1. Cr₅Sr₅O₁₄ (R3̄m): r²SCAN+U distance between the nearest chromium and oxygen atoms 1.69 angstrom, distance between the nearest strontium and oxygen atoms 2.45 angstrom
2. Zn₂MoO₇Se (P2₁): DFT (r2SCAN) distance between the nearest selenium and oxygen atoms 1.72 angstrom, distance between the nearest molybdenum and oxygen atoms 1.75 angstrom, distance between the nearest zinc and oxygen atoms 1.95 angstrom
3. BaMgMo2O8 (P-3m1): DFT (r2SCAN) distance between the nearest molybdenum and oxygen atoms 1.75 angstrom, distance between the nearest magnesium and oxygen atoms 2.06 angstrom, distance between the nearest barium and oxygen atoms 2.79 angstrom
4. NiS₂O₆F₂ (P3̄): r²SCAN+U+rVV10 distance between the nearest sulfur and oxygen atoms 1.45 angstrom, distance between the nearest sulfur and fluorine atoms 1.56 angstrom, distance between the nearest nickel and oxygen atoms 2.04 angstrom
5. La3Mg2Sb3O14 (R-3m): DFT (r2SCAN) distance between the nearest antimony and oxygen atoms 1.94 angstrom, distance between the nearest magnesium and oxygen atoms 1.97 angstrom, distance between the nearest lanthanum and oxygen atoms 2.38 angstrom
6. UNiBa₂O₆ (Fm3̄m): r²SCAN+U distance between the nearest uranium and oxygen atoms 2.08 angstrom, distance between the nearest nickel and oxygen atoms 2.10 angstrom, distance between the nearest barium and oxygen atoms 2.95 angstrom
7. Na₂VSO₄F₃ (P1̄): r²SCAN+U distance between the nearest sulfur and oxygen atoms 1.46 angstrom, distance between the nearest vanadium and fluorine atoms 1.90 angstrom, distance between the nearest sodium and fluorine atoms 2.26 angstrom
8. Cu₂SmLiP₂ (P3̄m1): DFT (r2SCAN) distance between the nearest copper and phosphorus atoms 2.35 angstrom, distance between the nearest lithium and copper atoms 2.55 angstrom, distance between the nearest samarium and phosphorus atoms 2.92 angstrom